DFT results

compound & symmetry & system & method & remark & highest-frequency Γ mode without LO–TO splitting [cm⁻¹] \\
\hline
H8Zn3P2O12 & #14 & - & r2SCAN & without LO-TO splitting & 3338 \\
VAu & #221 & - & PBEsol & without LO-TO splitting & 191 \\
Y3Sb2Se & #71 & - & PET-OMAD-S (machine-learned potential) & without LO-TO splitting & 195 \\
CmPt2 & Fd-3m & - & LDA & without LO-TO splitting & 239 \\
Cs2PdCdBr6 & #139 & - & PET-MAD-S 1.6 (machine-learned potential) & without LO-TO splitting & 230 \\
GeC (germanium carbide) & #156 & at 5 GPa & r2SCAN & without LO-TO splitting & 807 \\
In2Ga3As2P3 & Imm2 & - & SevenNet-0 (machine-learned potential) & without LO-TO splitting & 324 \\
TaTe3Se & #40 & - & PBEsol & without LO-TO splitting & 204 \\
C8H6N2S6 & #14 & at 1.5 GPa & PET-OMat-S+D3(BJ) (machine-learned potential) & without LO-TO splitting & 3107 \\
NbWMo2Rh2 & Imm2 & - & PBEsol & without LO-TO splitting & 335 \\
WAg & #221 & at 9 GPa & EAM (force field) & without LO-TO splitting & 204 \\
MgCd2SSe2 & #8 & - & PBEsol & without LO-TO splitting & 331 \\